DFT results

With B3LYP-D4/C-PCM, we obtain for the aqueous cleavage of the Si-O bond of SiH3-OSiH3 (a cluster model of hydrogen silsesquioxane) by water (helped by H3PO4) (direct reaction in 1 M etchant without forming an adduct, 3 extra explicit solvent waters) (remark: this method missed its lab check) a Gibbs energy rise at 25 °C (between the two points that set ωB97M-V's barrier) of 76.7 kJ/mol. Calculations on monoclinic (P21/c) HfO2 with Gd on 12.5% of the cation sites and Ta on 12.5% of the cation sites (stress-free, one quasi-random Hf24Gd4Ta4O64 cell) with HSE06 on r2SCAN+rVV10 geometries (remark: not checked against measurements; 4f levels left out) yield a calculated band gap (counting any defect levels) of 5.03 eV. With DFT (PBEsol), we obtain for one Cu adatom on surface-alloyed Ru(0001) (top-layer atomic ratio Cu:Ru = 1:3) (remark: the same calculation in r2SCAN+rVV10 missed its lab check on metal adatoms; the added element's arrangement is assumed) an adsorption energy from the free atom (negative if bound) of -3.558 eV. With HSE06 (relaxed in HSE06) + transition-state theory with r2SCAN prefactors, we obtain for an O vacancy in amorphous In-Ga-Zn oxide (In:Ga:Zn = 4:1:1) (174-atom sample no. 4) (remark: a learned potential made the glass; not checked against measurements; corrected for the glass's own relaxation) a log10 of the defect's diffusivity in cm²/s (charge +2, at 100 °C) of -21.4, a log10 of the defect's diffusivity in cm²/s (charge +2, at 200 °C) of -16.9, a log10 of the defect's diffusivity in cm²/s (charge +2, at 300 °C) of -14.0 and a log10 of the defect's diffusivity in cm²/s (charge +2, at 400 °C) of -11.9.